Calculated properties

Pt2HfS2Se4 [C2/m]
functional: SCAN+rVV10
calculated energy gap: 0.99 eV